First-principles data

* GeC5 [P3m1, #156], biaxially strained by +2.4% in the (0001) plane: GGA-PBEsol εzz (z normal to the (0001) plane) -0.500 %
* ordered Ga0.5Al0.5N [P3m1, #156], biaxially strained by -1.5% in the (0001) plane: GGA-PBEsol εzz (z normal to the (0001) plane) 0.758 %
* WSSe [P-6m2, #187], biaxially strained by +1% in the (0001) plane: PBE+D3(BJ) εzz (z normal to the (0001) plane) -0.346 %
* ordered In0.5Ga0.5Sb [P3m1, #156], biaxially strained by -1% in the (0001) plane: GGA-PBEsol εzz (z normal to the (0001) plane) 0.494 %
* ordered Sb2Se0.75Te0.25 [P3m1, #156], biaxially strained by -1.2% in the (0001) plane: r²SCAN εzz (z normal to the (0001) plane) 1.933 %
* magnesium germanium nitride (MgGeN2) [R-3m, #166], biaxially strained by -1% in the (0001) plane: GGA-PBEsol εzz (z normal to the (0001) plane) 0.248 %
* Ge2SbAlTe5 [P3m1], -1% biaxial strain in the (0001) plane: rev-vdW-DF2 εzz (z normal to the (0001) plane) 0.981 %
* Ge3Si [R-3m], +1% biaxial strain in the (0001) plane: GGA-PBEsol εzz (z normal to the (0001) plane) -0.383 %
* Zr3Mo3Si2 [R32, #155], biaxially strained by -2% in the (0001) plane: GGA-PBEsol εzz (z normal to the (0001) plane) 1.991 %
* InGa3Se3S [P3m1, #156], biaxially strained by -2.4% in the (0001) plane: PBE+D3(BJ) εzz (z normal to the (0001) plane) 1.527 %
* Sb2STe2 [P3m1, #156], biaxially strained by -2.4% in the (0001) plane: PBE+D3(BJ) εzz (z normal to the (0001) plane) 2.613 %
* ZnSiN2 [P3m1], +1.2% biaxial strain in the (0001) plane: GGA-PBE εzz (z normal to the (0001) plane) -0.500 %
* RbPb2PBr2 [P-6m2, #187], biaxially strained by +1% in the (0001) plane: GGA-PBE εzz (z normal to the (0001) plane) -0.629 %
* TiMoN2 [P-3m1, #164], biaxially strained by +0.5% in the (0001) plane: GGA-PBE εzz (z normal to the (0001) plane) -0.230 %
* Li4Fe3NiO8 [R-3m, #166], biaxially strained by -3.6% in the (0001) plane: GGA-PBEsol εzz (z normal to the (0001) plane) 2.620 %
* In5PAs2Sb2 [R3m, #160], biaxially strained by -1.5% in the (0001) plane: GGA-PBE εzz (z normal to the (0001) plane) 0.868 %
* α-quartz silicon(IV) oxide, biaxially strained by -2% in the (0001) plane: GGA-PBEsol εzz (z normal to the (0001) plane) 0.377 %
* CuInC2O6 [R-3, #148], biaxially strained by +1.5% in the (0001) plane: GGA-PBE εzz (z normal to the (0001) plane) -1.687 %
* ilmenite-type manganese metastannate [R-3, #148], biaxially strained by +3% in the (0001) plane: GGA-PBEsol εzz (z normal to the (0001) plane) -3.231 %
* ordered Hf0.8Zr0.2C [R-3m, #166], biaxially strained by -0.75% in the (0001) plane: GGA-PBEsol εzz (z normal to the (0001) plane) 0.428 %
* W2Mo2S3Se5 [P3m1], -3% biaxial strain in the (0001) plane: PBE+D3(BJ) εzz (z normal to the (0001) plane) 1.144 %
* WMoSe4 [P-6m2], -1.2% biaxial strain in the (0001) plane: rev-vdW-DF2 εzz (z normal to the (0001) plane) 0.578 %
* Mo2SSeTe2 [P3m1], -2% biaxial strain in the (0001) plane: r2SCAN+rVV10 εzz (z normal to the (0001) plane) 0.976 %
* InGa2N3 [P63mc, #186], biaxially strained by -1.5% in the (0001) plane: GGA-PBE εzz (z normal to the (0001) plane) 0.769 %